DFT results

monoclinic Ba$_{2}$Cu$_{2}$ThS$_{5}$ (C2/m); DFT (r2SCAN); formation enthalpy -1.81 eV atom⁻¹